Relaxed structures from a DFT study of these cases:
- the Cl-O pair (Cl on Rh's site and interstitial O) in Rh (Fm-3m); 108-site supercell
- Cl on Rh's site in Rh (Fm-3m); 108-site supercell
- interstitial O in Rh (Fm-3m); 108-site supercell

They can include metastable forms, forms that only their symmetry keeps from distorting, and reference structures, such as a clean host or a free molecule. Many lattices were held, and may come from another functional. Learned potentials proposed many of the starting structures, and made any amorphous part.

A supercell with interstitial Cl (1 Cl and 108 Rh atoms), relaxed in r2SCAN:
109
Lattice="0 -11.4155 0 -11.4155 0 0 0 0 -11.4155" pbc="T T T"
Cl -10.464 -2.854 -10.464
Rh -9.505 -11.392 -9.505
Rh -5.701 -11.409 -9.509
Rh -1.991 -11.327 -9.508
Rh -7.604 -9.506 -9.509
Rh -3.826 -9.493 -9.506
Rh -0.003 -9.514 -9.51
Rh -9.51 -7.609 -9.51
Rh -5.687 -7.631 -9.506
Rh -1.909 -7.617 -9.509
Rh -7.522 -5.796 -9.508
Rh -3.812 -5.714 -9.509
Rh -0.008 -5.731 -9.505
Rh -5.709 -3.808 -9.51
Rh -1.926 -3.813 -9.505
Rh -7.587 -1.894 -9.505
Rh -3.804 -1.9 -9.51
Rh -9.273 -4.046 -9.273
Rh -0.24 -1.662 -9.273
Rh -7.608 -11.414 -7.608
Rh -3.823 -11.405 -7.6
Rh -9.509 -9.506 -7.604
Rh -5.707 -9.513 -7.603
Rh -1.913 -9.495 -7.6
Rh -7.6 -7.628 -7.6
Rh -3.806 -7.611 -7.603
Rh -0.004 -7.617 -7.604
Rh -5.69 -5.719 -7.6
Rh -1.904 -5.71 -7.608
Rh -3.812 -3.809 -7.604
Rh -0.008 -3.813 -7.587
Rh -9.505 -1.894 -7.587
Rh -5.701 -1.899 -7.604
Rh -0.005 -11.327 -7.522
Rh -9.508 -5.796 -7.522
Rh -7.522 -3.81 -7.522
Rh -1.991 -1.897 -7.522
Rh -9.509 -11.409 -5.701
Rh -5.707 -11.408 -5.707
Rh -1.913 -11.405 -5.69
Rh -7.603 -9.513 -5.707
Rh -3.809 -9.509 -5.704
Rh -0.007 -9.493 -5.687
Rh -9.506 -7.631 -5.687
Rh -5.704 -7.614 -5.704
Rh -1.91 -7.611 -5.707
Rh -7.6 -5.719 -5.69
Rh -3.806 -5.715 -5.707
Rh -0.004 -5.714 -5.701
Rh -9.51 -3.808 -5.709
Rh -5.687 -3.812 -5.687
Rh -1.909 -3.809 -5.701
Rh -7.604 -1.899 -5.701
Rh -3.826 -1.896 -5.687
Rh -0.003 -1.9 -5.709
Rh -7.6 -11.405 -3.823
Rh -3.806 -11.408 -3.806
Rh -0.004 -11.409 -3.812
Rh -9.506 -9.493 -3.826
Rh -5.704 -9.509 -3.809
Rh -1.91 -9.513 -3.806
Rh -7.603 -7.611 -3.806
Rh -3.809 -7.614 -3.809
Rh -0.007 -7.631 -3.826
Rh -9.509 -5.714 -3.812
Rh -5.707 -5.715 -3.806
Rh -1.913 -5.719 -3.823
Rh -7.604 -3.809 -3.812
Rh -3.826 -3.812 -3.826
Rh -0.003 -3.808 -3.804
Rh -9.51 -1.9 -3.804
Rh -5.687 -1.896 -3.826
Rh -1.909 -1.899 -3.812
Rh -9.508 -11.327 -1.991
Rh -0.005 -5.796 -1.991
Rh -1.991 -3.81 -1.991
Rh -7.522 -1.897 -1.991
Rh -5.69 -11.405 -1.913
Rh -1.904 -11.414 -1.904
Rh -7.6 -9.495 -1.913
Rh -3.806 -9.513 -1.91
Rh -0.004 -9.506 -1.909
Rh -9.509 -7.617 -1.909
Rh -5.707 -7.611 -1.91
Rh -1.913 -7.628 -1.913
Rh -7.608 -5.71 -1.904
Rh -3.823 -5.719 -1.913
Rh -9.505 -3.813 -1.926
Rh -5.701 -3.809 -1.909
Rh -3.812 -1.899 -1.909
Rh -0.008 -1.894 -1.926
Rh -0.24 -4.046 -0.24
Rh -9.273 -1.662 -0.24
Rh -3.812 -11.409 -0.004
Rh -0.008 -11.392 -0.008
Rh -7.522 -11.327 -0.005
Rh -9.51 -9.514 -0.003
Rh -5.687 -9.493 -0.007
Rh -1.909 -9.506 -0.004
Rh -7.604 -7.617 -0.004
Rh -3.826 -7.631 -0.007
Rh -0.003 -7.609 -0.003
Rh -1.991 -5.796 -0.005
Rh -9.505 -5.731 -0.008
Rh -5.701 -5.714 -0.004
Rh -7.587 -3.813 -0.008
Rh -3.804 -3.808 -0.003
Rh -5.709 -1.9 -0.003
Rh -1.926 -1.894 -0.008

A supercell with Cl in place of Rh and interstitial O (1 Cl, 1 O and 107 Rh atoms), relaxed in r2SCAN:
109
Lattice="0 -11.4155 0 -11.4155 0 0 0 0 -11.4155" pbc="T T T"
O -0.93 -8.583 -10.443
Rh -9.438 -0.075 -9.559
Rh -7.597 -9.502 -9.523
Rh -3.81 -9.52 -9.506
Rh -9.47 -7.565 -9.522
Rh -5.704 -7.61 -9.512
Rh -11.408 -5.703 -9.506
Rh -7.595 -5.694 -9.51
Rh -3.834 -5.679 -9.502
Rh -9.507 -3.801 -9.512
Rh -5.71 -3.803 -9.51
Rh -1.903 -3.809 -9.512
Rh -7.6 -1.913 -9.516
Rh -3.819 -1.918 -9.51
Rh -0.01 -1.916 -9.523
Rh -5.712 -0.006 -9.512
Rh -1.948 -0.043 -9.522
Rh -2.028 -7.485 -9.363
Cl -11.02 -9.908 -9.118
Rh -5.712 -9.514 -7.604
Rh -1.948 -9.503 -7.567
Rh -7.593 -7.593 -7.602
Rh -3.842 -7.603 -7.57
Rh -0.009 -7.565 -7.567
Rh -9.507 -5.704 -7.604
Rh -5.714 -5.698 -7.602
Rh -1.91 -5.671 -7.57
Rh -11.414 -3.801 -7.604
Rh -7.609 -3.8 -7.608
Rh -3.815 -3.799 -7.602
Rh -9.502 -1.92 -7.6
Rh -5.713 -1.904 -7.608
Rh -1.92 -1.92 -7.602
Rh -7.593 -0.011 -7.6
Rh -3.809 -0.006 -7.604
Rh -9.438 -9.467 -7.535
Rh -0.046 -0.075 -7.535
Rh -7.6 -9.51 -5.698
Rh -3.819 -9.516 -5.692
Rh -0.01 -9.502 -5.694
Rh -9.505 -7.593 -5.69
Rh -5.712 -7.605 -5.695
Rh -1.91 -7.603 -5.693
Rh -11.413 -5.694 -5.692
Rh -7.605 -5.701 -5.703
Rh -3.813 -5.7 -5.695
Rh -9.51 -3.8 -5.706
Rh -5.709 -3.804 -5.703
Rh -1.908 -3.801 -5.695
Rh -7.605 -1.908 -5.702
Rh -3.812 -1.908 -5.703
Rh -0.003 -1.913 -5.698
Rh -9.502 -0.011 -5.69
Rh -5.713 -0.003 -5.706
Rh -1.92 -0.008 -5.69
Rh -9.507 -9.514 -3.809
Rh -5.71 -9.516 -3.807
Rh -1.903 -9.514 -3.802
Rh -11.414 -7.61 -3.802
Rh -7.597 -7.605 -3.81
Rh -3.812 -7.609 -3.802
Rh -9.505 -5.698 -3.811
Rh -5.706 -5.704 -3.803
Rh -1.904 -5.701 -3.802
Rh -11.412 -3.803 -3.807
Rh -7.605 -3.804 -3.807
Rh -3.809 -3.807 -3.803
Rh -9.51 -1.904 -3.81
Rh -5.709 -1.908 -3.807
Rh -1.908 -1.916 -3.81
Rh -11.414 -0.006 -3.809
Rh -7.609 -0.003 -3.81
Rh -3.815 -0.008 -3.811
Rh -11.408 -9.52 -1.907
Rh -7.595 -9.516 -1.917
Rh -3.834 -9.524 -1.932
Rh -9.473 -7.603 -1.94
Rh -5.704 -7.609 -1.909
Rh -1.908 -7.605 -1.913
Rh -11.405 -5.679 -1.932
Rh -7.598 -5.7 -1.91
Rh -3.804 -5.709 -1.902
Rh -9.505 -3.799 -1.912
Rh -5.706 -3.807 -1.906
Rh -1.904 -3.808 -1.909
Rh -11.413 -1.918 -1.917
Rh -7.605 -1.908 -1.91
Rh -3.813 -1.915 -1.91
Rh -9.507 -0.006 -1.906
Rh -5.714 -0.008 -1.912
Rh -1.91 -0.04 -1.94
Rh -2.028 -9.662 -0.125
Rh -11.266 -7.485 -0.125
Rh -9.47 -9.503 -0.046
Rh -5.704 -9.514 -0.001
Rh -7.595 -7.603 -0.008
Rh -3.815 -7.605 -0.005
Rh -9.473 -5.671 -0.007
Rh -5.704 -5.701 -0.001
Rh -1.908 -5.698 -0.005
Rh -11.414 -3.809 -0.001
Rh -7.597 -3.801 -0.005
Rh -3.812 -3.808 -0.001
Rh -9.505 -1.92 -0.017
Rh -5.712 -1.916 -0.005
Rh -1.91 -1.917 -0.008
Rh -7.593 -0.008 -0.017
Rh -3.842 -0.04 -0.007
Rh -0.009 -0.043 -0.046

A supercell with Cl in place of Rh and interstitial O (1 Cl, 1 O and 107 Rh atoms), relaxed in r2SCAN:
109
Lattice="0 -11.4155 0 -11.4155 0 0 0 0 -11.4155" pbc="T T T"
O -2.806 -10.443 -10.443
Rh -7.63 -9.519 -9.519
Rh -9.483 -7.585 -9.534
Rh -5.755 -7.57 -9.509
Rh -1.946 -7.544 -9.533
Rh -11.402 -5.702 -9.524
Rh -7.616 -5.694 -9.51
Rh -3.814 -5.699 -9.514
Rh -9.5 -3.817 -9.512
Rh -5.724 -3.8 -9.51
Rh -1.9 -3.808 -9.515
Rh -11.359 -1.94 -9.511
Rh -7.61 -1.912 -9.509
Rh -3.82 -1.923 -9.502
Rh -9.497 -0.015 -9.522
Rh -5.719 -0.006 -9.505
Rh -3.964 -9.363 -9.363
Rh -1.763 -0.209 -9.362
Cl -0.227 -9.232 -9.232
Rh -9.483 -9.534 -7.585
Rh -5.755 -9.509 -7.57
Rh -11.397 -7.555 -7.555
Rh -7.621 -7.604 -7.604
Rh -3.825 -7.562 -7.562
Rh -9.502 -5.699 -7.602
Rh -5.714 -5.697 -7.606
Rh -1.912 -5.691 -7.597
Rh -11.408 -3.818 -7.605
Rh -7.608 -3.808 -7.604
Rh -3.809 -3.813 -7.604
Rh -1.903 -1.963 -7.555
Rh -9.496 -1.914 -7.601
Rh -5.71 -1.905 -7.603
Rh -7.614 -0.004 -7.602
Rh -3.818 -0.016 -7.593
Rh -1.946 -9.533 -7.544
Rh -11.371 -0.063 -7.547
Rh -11.402 -9.524 -5.702
Rh -7.616 -9.51 -5.694
Rh -3.814 -9.514 -5.699
Rh -9.502 -7.602 -5.699
Rh -5.714 -7.606 -5.697
Rh -1.912 -7.597 -5.691
Rh -11.411 -5.7 -5.7
Rh -7.608 -5.704 -5.704
Rh -3.816 -5.695 -5.695
Rh -9.508 -3.808 -5.701
Rh -5.712 -3.806 -5.704
Rh -1.9 -3.819 -5.692
Rh -11.409 -1.921 -5.684
Rh -7.607 -1.91 -5.705
Rh -3.81 -1.915 -5.698
Rh -9.501 -0.014 -5.694
Rh -5.715 -0.003 -5.7
Rh -1.907 -0.014 -5.696
Rh -9.5 -9.512 -3.817
Rh -5.724 -9.51 -3.8
Rh -1.9 -9.515 -3.808
Rh -11.408 -7.605 -3.818
Rh -7.608 -7.604 -3.808
Rh -3.809 -7.604 -3.813
Rh -9.508 -5.701 -3.808
Rh -5.712 -5.704 -3.806
Rh -1.9 -5.692 -3.819
Rh -11.412 -3.795 -3.795
Rh -7.608 -3.806 -3.806
Rh -3.812 -3.809 -3.809
Rh -9.505 -1.909 -3.804
Rh -5.713 -1.908 -3.812
Rh -1.906 -1.908 -3.807
Rh -11.407 -0.003 -3.809
Rh -7.613 -0.006 -3.81
Rh -3.809 -0.002 -3.805
Rh -1.903 -7.555 -1.963
Rh -11.359 -9.511 -1.94
Rh -7.61 -9.509 -1.912
Rh -3.82 -9.502 -1.923
Rh -9.496 -7.601 -1.914
Rh -5.71 -7.603 -1.905
Rh -11.409 -5.684 -1.921
Rh -7.607 -5.705 -1.91
Rh -3.81 -5.698 -1.915
Rh -9.505 -3.804 -1.909
Rh -5.713 -3.812 -1.908
Rh -1.906 -3.807 -1.908
Rh -11.413 -1.908 -1.908
Rh -7.618 -1.907 -1.907
Rh -3.81 -1.939 -1.939
Rh -9.504 -0.003 -1.909
Rh -5.742 -0.009 -1.939
Rh -1.893 -0.007 -1.916
Rh -1.763 -9.362 -0.209
Rh -11.371 -7.547 -0.063
Rh -3.942 -0.137 -0.137
Rh -9.497 -9.522 -0.015
Rh -5.719 -9.505 -0.006
Rh -7.614 -7.602 -0.004
Rh -3.818 -7.593 -0.016
Rh -9.501 -5.694 -0.014
Rh -5.715 -5.7 -0.003
Rh -1.907 -5.696 -0.014
Rh -11.407 -3.809 -0.003
Rh -7.613 -3.81 -0.006
Rh -3.809 -3.805 -0.002
Rh -9.504 -1.909 -0.003
Rh -5.742 -1.939 -0.009
Rh -1.893 -1.916 -0.007
Rh -11.398 -0.02 -0.02
Rh -7.609 -0.004 -0.004

A supercell with Cl in place of Rh and interstitial O (1 Cl, 1 O and 107 Rh atoms), relaxed in r2SCAN:
109
Lattice="0 -11.4155 0 -11.4155 0 0 0 0 -11.4155" pbc="T T T"
O -2.742 -6.769 -10.372
Rh -7.626 -9.51 -9.52
Rh -3.793 -9.53 -9.51
Rh -9.483 -7.57 -9.529
Rh -5.717 -7.618 -9.504
Rh -11.397 -5.722 -9.51
Rh -7.603 -5.698 -9.513
Rh -9.511 -3.797 -9.514
Rh -5.738 -3.777 -9.507
Rh -1.894 -3.796 -9.504
Rh -7.615 -1.898 -9.511
Rh -3.813 -1.909 -9.514
Rh -0.001 -1.89 -9.52
Rh -9.477 -0.035 -9.536
Rh -5.716 -0.001 -9.514
Rh -1.943 -0.031 -9.529
Rh -1.57 -7.945 -9.414
Rh -3.914 -5.599 -9.364
Cl -11.3 -9.693 -9.266
Rh -9.486 -9.488 -7.575
Rh -5.712 -9.515 -7.616
Rh -7.607 -7.6 -7.604
Rh -3.803 -7.619 -7.598
Rh -9.497 -5.69 -7.598
Rh -5.74 -5.695 -7.577
Rh -1.893 -5.711 -7.599
Rh -11.413 -3.802 -7.616
Rh -7.62 -3.795 -7.604
Rh -3.818 -3.772 -7.578
Rh -9.509 -1.904 -7.604
Rh -5.718 -1.893 -7.606
Rh -1.914 -1.908 -7.603
Rh -7.611 -0.003 -7.606
Rh -3.824 -0.016 -7.598
Rh -0.021 -0.033 -7.566
Rh -1.983 -9.565 -7.481
Rh -11.36 -7.532 -7.486
Rh -7.614 -9.514 -5.711
Rh -3.834 -9.518 -5.679
Rh -0.001 -9.509 -5.689
Rh -9.494 -7.596 -5.683
Rh -5.712 -7.606 -5.708
Rh -1.915 -7.597 -5.691
Rh -11.411 -5.68 -5.68
Rh -7.609 -5.695 -5.697
Rh -3.809 -5.703 -5.709
Rh -9.512 -3.793 -5.703
Rh -5.712 -3.8 -5.698
Rh -1.906 -3.801 -5.709
Rh -11.414 -1.901 -5.71
Rh -7.612 -1.901 -5.706
Rh -3.818 -1.903 -5.697
Rh -9.51 -0.002 -5.699
Rh -5.72 0 -5.704
Rh -1.918 -0.02 -5.682
Rh -9.511 -9.512 -3.805
Rh -5.725 -9.517 -3.807
Rh -1.907 -9.515 -3.805
Rh -11.413 -7.606 -3.805
Rh -7.608 -7.608 -3.82
Rh -3.814 -7.604 -3.802
Rh -9.498 -5.695 -3.809
Rh -5.712 -5.704 -3.806
Rh -1.909 -5.699 -3.802
Rh -11.412 -3.79 -3.807
Rh -7.607 -3.798 -3.806
Rh -3.809 -3.801 -3.806
Rh -9.511 -1.897 -3.81
Rh -5.715 -1.906 -3.806
Rh -1.905 -1.905 -3.82
Rh -7.616 -0.002 -3.81
Rh -3.818 -0.014 -3.809
Rh -0.001 -0.001 -3.805
Rh -3.831 -9.549 -1.951
Rh -11.379 -5.683 -1.95
Rh -11.413 -9.514 -1.897
Rh -7.617 -9.516 -1.912
Rh -9.502 -7.604 -1.916
Rh -5.738 -7.61 -1.932
Rh -1.902 -7.61 -1.919
Rh -7.608 -5.704 -1.912
Rh -3.814 -5.699 -1.909
Rh -9.5 -3.794 -1.913
Rh -5.708 -3.805 -1.903
Rh -1.902 -3.775 -1.932
Rh -11.413 -1.896 -1.912
Rh -7.61 -1.902 -1.909
Rh -3.809 -1.905 -1.913
Rh -9.512 -0.001 -1.907
Rh -5.72 -0.013 -1.913
Rh -1.91 -0.011 -1.917
Rh -1.936 -9.539 -0.067
Rh -3.936 -7.746 -0.127
Rh -11.387 -7.581 -0.061
Rh -1.766 -5.577 -0.127
Rh -9.49 -9.503 -0.036
Rh -5.746 -9.549 -0.007
Rh -7.603 -7.602 -0.005
Rh -9.504 -5.697 -0.011
Rh -5.711 -5.698 -0.003
Rh -11.379 -3.768 -0.007
Rh -7.609 -3.799 -0.005
Rh -3.815 -3.801 -0.003
Rh -9.503 -1.902 -0.01
Rh -5.713 -1.903 -0.004
Rh -1.911 -1.911 -0.006
Rh -7.612 -0.009 -0.01
Rh -3.817 -0.009 -0.012
Rh -0.008 -0.024 -0.039

A supercell with Cl in place of Rh and interstitial O (1 Cl, 1 O and 107 Rh atoms), relaxed in r2SCAN:
109
Lattice="0 -11.4155 0 -11.4155 0 0 0 0 -11.4155" pbc="T T T"
Rh -5.708 -9.513 -11.411
Rh 0 -3.805 -11.411
Cl 0 -9.513 -10.157
Rh -7.601 -9.513 -9.517
Rh -3.815 -9.513 -9.517
Rh -9.469 -7.566 -9.502
Rh -5.708 -7.601 -9.519
Rh -1.947 -7.566 -9.502
Rh -7.592 -5.69 -9.517
Rh -3.823 -5.69 -9.517
Rh 0 -5.698 -9.517
Rh -9.503 -3.805 -9.519
Rh -5.708 -3.805 -9.514
Rh -1.912 -3.805 -9.519
Rh -7.592 -1.921 -9.517
Rh -3.823 -1.921 -9.517
Rh 0 -1.912 -9.517
Rh -9.469 -0.044 -9.502
Rh -5.708 -0.01 -9.519
Rh -1.947 -0.044 -9.502
Rh -9.371 -9.513 -7.601
Rh -5.708 -9.513 -7.612
Rh -2.044 -9.513 -7.601
O 0 -9.513 -7.642
Rh -7.594 -7.598 -7.607
Rh -3.821 -7.598 -7.607
Rh 0 -7.469 -7.601
Rh -9.501 -5.692 -7.607
Rh -5.708 -5.709 -7.605
Rh -1.915 -5.692 -7.607
Rh -7.612 -3.805 -7.605
Rh -3.804 -3.805 -7.605
Rh 0 -3.805 -7.612
Rh -9.501 -1.919 -7.607
Rh -5.708 -1.901 -7.605
Rh -1.915 -1.919 -7.607
Rh 0 -0.141 -7.601
Rh -7.594 -0.012 -7.607
Rh -3.821 -0.012 -7.607
Rh -7.59 -9.513 -5.689
Rh -3.826 -9.513 -5.689
Rh -9.489 -7.586 -5.685
Rh -5.708 -7.601 -5.703
Rh -1.927 -7.586 -5.685
Rh -7.602 -5.699 -5.703
Rh -3.813 -5.699 -5.703
Rh 0 -5.687 -5.689
Rh -9.504 -3.805 -5.703
Rh -5.708 -3.805 -5.711
Rh -1.912 -3.805 -5.703
Rh -7.602 -1.911 -5.703
Rh -3.813 -1.911 -5.703
Rh 0 -1.923 -5.689
Rh -9.489 -0.024 -5.685
Rh -5.708 -0.009 -5.703
Rh -1.927 -0.024 -5.685
Rh 0 -9.513 -5.613
Rh -9.503 -9.513 -3.796
Rh -5.708 -9.513 -3.814
Rh -1.912 -9.513 -3.796
Rh -7.598 -7.609 -3.8
Rh -3.817 -7.609 -3.8
Rh 0 -7.601 -3.796
Rh -9.512 -5.695 -3.8
Rh -5.708 -5.703 -3.803
Rh -1.904 -5.695 -3.8
Rh -7.605 -3.805 -3.803
Rh -3.81 -3.805 -3.803
Rh 0 -3.805 -3.814
Rh -9.512 -1.915 -3.8
Rh -5.708 -1.908 -3.803
Rh -1.904 -1.915 -3.8
Rh -7.598 -0.001 -3.8
Rh -3.817 -0.001 -3.8
Rh 0 -0.01 -3.796
Rh -5.708 -11.414 -1.903
Rh -7.606 -9.513 -1.909
Rh -3.81 -9.513 -1.909
Rh 0 -9.513 -1.937
Rh -9.493 -7.59 -1.923
Rh -5.708 -7.612 -1.903
Rh -1.923 -7.59 -1.923
Rh -7.604 -5.702 -1.905
Rh -3.811 -5.702 -1.905
Rh 0 -5.703 -1.909
Rh -9.515 -3.805 -1.903
Rh -5.708 -3.805 -1.905
Rh -1.901 -3.805 -1.903
Rh -7.604 -1.909 -1.905
Rh -3.811 -1.909 -1.905
Rh 0 -1.907 -1.909
Rh -9.493 -0.02 -1.923
Rh -1.923 -0.02 -1.923
Rh -9.451 -9.513 -0.049
Rh -1.964 -9.513 -0.049
Rh -7.6 -7.604 -0.006
Rh -3.816 -7.604 -0.006
Rh 0 -7.549 -0.049
Rh -9.507 -5.697 -0.006
Rh -5.708 -5.706 -0.008
Rh -1.909 -5.697 -0.006
Rh -7.608 -3.805 -0.008
Rh -3.807 -3.805 -0.008
Rh -9.507 -1.913 -0.006
Rh -5.708 -1.905 -0.008
Rh -1.909 -1.913 -0.006
Rh 0 -0.062 -0.049
Rh -7.6 -0.006 -0.006
Rh -3.816 -0.006 -0.006
